DFT results

compound	space group	case	functional	remark	result
OsAl	Pm-3m	Ga on Al's site	r²SCAN	-	Bader charge of Ga 0.65 e; magnetic moment of Ga 0 μB; relaxation volume 0.5 Å³; shortest Ga-Os distance 2.59 Å; shortest Ga-Al distance 3.01 Å
β-Si3N4(0001) bearing 6.0 NH2 groups and 6.0 NH groups per nm²	-	reaction N-H* + SiHCl3 → N-SiHCl2* + HCl (first ligand exchange), lateral cell area of 1.50 nm²	HSE06-D3(BJ)//r2SCAN+rVV10	not checked against measurements	adsorption energy before reaction (negative if bound) -0.73 eV
Mo	Im-3m	O-P pair (interstitial O and P on Mo's site), 108-site supercell, 1.81 Å apart, sharing no host neighbours, O beside 5 Mo	RPBE on rescaled r2SCAN geometries	not checked against measurements; the interaction reaches far, so further shells and periodic images may matter	binding energy (positive if they attract) 0.746 eV
V_O with added N near the a-HfO2/a-In3GaZn2O8 interface	-	0.0 Å from interface 2 on the amorphous HfO2 side	HSE06	one site in one model; the glass itself may hold the carrier; a nearby site is lower; a lower state of another sort isn't counted; includes a wider rearrangement of the stack; this method missed its lab check	transition level above valence band of amorphous In3GaZn2O8 (+5/+4) 0.61 eV